Simulation summary

| Compound | Space group | System | measured | Functional | Remark | Result |
|---|---|---|---|---|---|---|
| C49 zirconium disilicide(110) | - | 10.7 Å thick layer | - | r²SCAN | doubtful: it includes the strain energy of another functional's geometry | surface formation energy 1.89 J/m² |
| HfTiN2 | P4/mmm | (110) surface, 8.8 Å film | - | DFT-LDA | - | work function Φ 2.73 eV |
| Zn3Al5 | P2/m | Mg substituting for Zn (next to 8 Al and 4 Zn), 1 in 12 | - | r²SCAN | doubtful: the k-mesh, or the interpolation on it, may be too coarse | near-Fermi-level density of states (DOS, window half-width ≈ 0.4 eV) 0.302 states/eV per atom |
| Si4C3Ge | P-4m2 | neutral Si-on-Ge antisite, 32-atom cell, from the pure elements | - | GGA-PBEsol | - | energy of formation -0.22 eV |
| TaNbO5 | Pm | neutral Nb vacancy, 28-atom cell, from the pure elements | - | MACE-MPA-0+D3(BJ) (machine-learned potential) | doubtful | energy of formation 14.51 eV |
| LiAgBa2F6 | Fm-3m | - | - | GGA-PBE | doubtful: the cell and its end members may not have kept one structure | excess enthalpy over a mechanical mixture of Pm-3m LiBaF3 and Pm-3m AgBaF3 -21.39 meV/atom |
| Ga13C2 | R-3m | (0001) surface, 11.9 Å film | - | GGA-PBEsol | - | surface formation energy 1.16 J/m² |
| ferroelectric orthorhombic zirconium dioxide(100) | - | 10.5 Å thick layer | ZrO2 (phase not stated): electron affinity 2.5 eV | r2SCAN+rVV10 | doubtful: the cells may differ in a second way, such as a distortion that only some of them made, so their differences needn't come from the stated change | conduction band minimum below the vacuum level 3.66 eV |